DFT results

triclinic Bi2 O5 S1 (space group P1), pressure: 5 GPa / SevenNet-l3i5 (machine-learned potential) / volume 13.1 Å³/atom
orthorhombic Ir1 O4 Ru1 (space group Cmmm), uniaxial strain ∥ [010]: +2% / OFR2 / volume 10.7 Å³/atom
hexagonal C3 Sc1 Tl3 (space group P6₃/mmc) / r2SCAN / volume 17.1 Å³/atom
tetragonal As1 In2 Li1 S2 (space group I4̄m2) / optB88-vdW / volume 25.5 Å³/atom
In5P3As2 (space group C2) / SG4 / volume 26.3 Å³/atom
orthorhombic As1 Ga1 N1 Sb1 (space group Pmm2) / PBEsol / volume 19.6 Å³/atom
rhombohedral As2 Sb2 Se3 Te3 (space group R3m) / r2SCAN+D3(BJ) / volume 27.5 Å³/atom
AuCoO2 (space group R-3m) / BLYP / volume 11.9 Å³/atom